First-principles data

According to r2SCAN+rVV10, the (001) barium tantalum oxynitride surface (space group P4/mmm, No. 123) (remark: may be polar) has a surface energy of 1.50 J/m². At the r²SCAN level, the (11-2) Hf7N8 surface (space group P-1, No. 2) shows a surface energy of 1.59 J/m². According to r²SCAN, the (331) Cu6ScO8 surface (space group Fm-3m, No. 225) has a surface energy of 1.00 J/m². According to r²SCAN, the (113) surface of LiIn3As2S2 (space group P-4m2) has a surface energy of 0.64 J/m². According to GGA-PBEsol, the (111) L12 ScPt3 surface has a surface energy of 2.11 J/m². According to r²SCAN, the (010) Sr2CaAlO4F surface (space group Ima2, No. 46) has a surface energy of 1.11 J/m². At the r2SCAN+rVV10 level, the (001) surface of USb2O6 (space group C2/m) shows a surface energy of 0.29 J/m². At the r²SCAN level, the (121) TaPt4 surface (space group I4/m, No. 87) shows a surface energy of 1.81 J/m². At the r²SCAN level, the (121) BaMg5Ga2 surface (space group Immm, No. 71) shows a surface energy of 0.74 J/m². At the r²SCAN level, the (001) TaMoN surface (space group P4/nmm, No. 129) shows a surface energy of 1.43 J/m². At the r²SCAN level, the (111) iron(II) oxide surface (space group C2/m, No. 12) shows a surface energy of 0.36 J/m². At the r2SCAN+rVV10 level, the (10-11) Cs6K7 surface (space group P6_3/mmc, No. 194) shows a surface energy of 0.12 J/m². At the r²SCAN level, the (301) surface of PrMg8Zn4 (space group I4/mmm) shows a surface energy of 1.02 J/m². According to r²SCAN, the (01-18) Mn3Fe3Si2 surface (space group R3m, No. 160) has a surface energy of 1.91 J/m². According to r2SCAN+rVV10, the (310) surface of Ba3MgO (space group Pm-3m) has a surface energy of 0.51 J/m². According to r2SCAN+rVV10, the (001) surface of SrLaBi (space group I4/mmm) has a surface energy of 0.50 J/m². At the r²SCAN level, the (211) Ca3Ni4Ge4 surface (space group I-43m, No. 217) (nonmagnetic calculation) shows a surface energy of 1.22 J/m². At the r²SCAN level, the (100) BaSrMgWO6 surface (space group F-43m, No. 216) shows a surface energy of 1.26 J/m². At the r²SCAN level, the (110) IrCuB surface (space group Fdd2, No. 43) shows a surface energy of 1.82 J/m². At the r²SCAN level, the (100) Pd4AlSb surface (space group Pnma, No. 62) shows a surface energy of 1.29 J/m². At the r2SCAN+rVV10 level, the (310) Sc3PbN surface (space group Pm-3m, No. 221) shows a surface energy of 1.52 J/m². According to r²SCAN, the (150) DyCoCd surface (space group Cmcm, No. 63) has a surface energy of 1.17 J/m². At the r²SCAN level, the (110) surface of SrBi2Nb2O9 (space group Cmc21) (another cut) shows a surface energy of 0.96 J/m². At the r2SCAN+rVV10 level, the (100) surface of BaAgInSn2 (space group I-4m2) shows a surface energy of 0.63 J/m². According to r²SCAN, the (101) CaFe2O4-type strontium scandate surface has a surface energy of 1.47 J/m². According to r²SCAN, the (11-20) CdGa4As4Se surface (space group R3m, No. 160) has a surface energy of 0.60 J/m². At the r2SCAN+rVV10 level, the (10-10) HgCdS2 surface (space group P3m1, No. 156) shows a surface energy of 0.43 J/m². According to r²SCAN, the (111) surface of Sm2HgO4 (space group C2/m) has a surface energy of 0.74 J/m². According to r2SCAN+rVV10, the (010) CaSn2O3 surface (space group Pcca, No. 54) has a surface energy of 0.08 J/m². At the r2SCAN+U+rVV10 level, the (110) Fe2WO6 surface (space group P4_2/mnm, No. 136) shows a surface energy of 0.96 J/m². At the r2SCAN+rVV10 level, the (211) Cd3ZnS4 surface (space group P-43m, No. 215) shows a surface energy of 0.80 J/m². At the r2SCAN+rVV10 level, the (130) Ca3C3Cl2 surface (space group Cmcm, No. 63) shows a surface energy of 0.69 J/m².